Simulation summary

- Zr2PbGeS6Se2 (Cm), +0.5% biaxial strain in the (100) plane: rVV10 lowest zone-centre optic mode frequency (negative when imaginary) 26.20 cm^-1
- Nb$_3$Mo$_5$ (Amm2, no. 38): r2SCAN meta-GGA ΔH$_f$ -0.09 eV per atom
- GeSiC (Imm2, no. 44), ε_[100] = -3%, uniaxial: WC density of states within about 0.2 eV of the Fermi energy 0.199 states/eV per atom
- Au$_2$P$_2$Se$_3$O (Cm, no. 8): rVV10 density of states within about 0.2 eV of the Fermi energy 0.292 states/eV per atom, Voigt–Reuss–Hill shear modulus 12.26 GPa, isotropic Young's modulus in the Voigt–Reuss–Hill (VRH) scheme 32.90 GPa, Poisson's ratio (Voigt–Reuss–Hill average) 0.341, polycrystalline longitudinal elastic wave velocity v$_l$ 2.812 km/s, polycrystalline shear wave velocity 1.380 km/s
- Ti$_2$CSb (P6$_3$/mmc, no. 194): HSE06 hybrid DFT compression modulus 153 GPa
- B$_2$Al$_2$NP$_3$ (C2, no. 5): HSE06 hybrid DFT ΔH$_f$ -0.46 eV per atom
- Ca$_3$Al$_2$Se$_6$ (R3, no. 146): DFT (PBEsol) Voigt–Reuss–Hill shear modulus 10.85 GPa, isotropic Young's modulus in the Voigt–Reuss–Hill (VRH) scheme 28.19 GPa, c$_{11}$ 34.55 GPa, c$_{12}$ 17.34 GPa, c$_{13}$ 14.14 GPa, c$_{33}$ 53.02 GPa
- MgHfAu$_2$ (Fm$\bar{3}$m, no. 225): SCAN+rVV10 cell volume per atom 17.6 Å^3/atom
- ZrTa$_2$MoB$_4$ (Pmm2, no. 25): DFT-LDA density of states within about 0.2 eV of the Fermi energy 0.218 states/eV per atom
- SrLaAu2P2 (P-3m1): HSE06 hybrid DFT ΔH$_f$ -1.04 eV per atom
- Au$_5$Ni (P4/mmm, no. 123): r2SCAN meta-GGA ΔH$_f$ 0.04 eV per atom
- Fe2Ga2S5 (P-3m1), +1.2% uniaxial strain along [11-20]: HSE06 hybrid DFT (remark: not the ground state) net spin moment 0.89 Bohr magnetons per atom